DFT results

r2SCAN+U predicts that NaTi2(P2O7)2 [P1] has a formation energy of -2.8 eV per atom. r2SCAN shifted to the HSE06 gap gives K(HF)(H2PO4) [P21/c] a direct absorption onset at α = 1 μm⁻¹ of 8.83 eV, a calculated absorption onset relative to the band gap of 1.04 eV, a direct absorption onset at α = 10 μm⁻¹ of 9.44 eV, a coefficient of direct absorption for 589 nm light of 0.00 per μm and a photovoltaic efficiency limit of a 0.5 μm film from direct optical transitions of 0.0 %. r2SCAN+rVV10 shifted to the HSE06 gap predicts that C13H10N2O3 [P-1] has a direct absorption onset at α = 1 μm⁻¹ of 2.86 eV, a calculated absorption onset relative to the band gap of 0.10 eV, a direct absorption onset at α = 10 μm⁻¹ of 2.92 eV, a coefficient of direct absorption for 589 nm light of 0.00 per μm and a photovoltaic efficiency limit of a 0.5 μm film from direct optical transitions of 5.5 %. r2SCAN predicts that La3TlC [Pm-3m] has a D(E_F) of 0.55 per eV per atom. r2SCAN predicts that Y2ZnS [Cmcm] has an yttrium 4d density of states at the Fermi energy per eV per yttrium atom of 0.88, a zinc 3d density of states at the Fermi energy per eV per zinc atom of 0.020 and a sulfur 3p density of states at the Fermi energy per eV per sulfur atom of 0.051. r2SCAN gives MgZr4Co5 [P4/mmm] a D(E_F) of 0.52 per eV per atom. r2SCAN+U predicts that Zr11VO24 [P1] has a Zr 4d orbital occupancy per atom of 1.7, a VBM-referenced center of mass of the occupied Zr 4d partial DOS of -4.29 eV, a V 3d orbital occupancy per atom of 2.9, a VBM-referenced center of mass of the occupied V 3d partial DOS of -3.23 eV, an O 2p orbital occupancy per atom of 4.9 and a VBM-referenced center of mass of the occupied O 2p partial DOS of -3.32 eV. r2SCAN predicts that Cs2LiHg3F12 [R-3] has an electron mass m* in the basal (ab) plane of 24 mₑ.